Ba3Ti4O9 (R-3m), Na_Ba (12-fold site), 1 in every 6 substituted by GAM (remark: doubtful: it includes the strain energy of another functional's geometry) => substitution energy E_sub 0.81 eV
CaZnPb, thin (10-10)-oriented layer, thickness of about 12 Å, with substitution of the outermost Zn by Ga by HSE => DOS within ~0.2 eV of E_F 0.444 states/eV per atom
V3Cr2 (I4/mmm) by r²SCAN => ΔH_f 0.03 eV atom⁻¹
Hf2ZrSnS8 (C2/m) by r2SCAN+D3(BJ)-ATM+SOC => CBM effective mass 0.57 m₀